DFT results

three-coordinated O vacancy next to the Al dopant in the polar phase of HfO2 (Δμ(O) = −3 eV) by VASP (HSE06 single points, Freysoldt) -> E_rel (first electron) 1.19 eV, U parameter of the defect centre 0.234 eV, EB 1.28 eV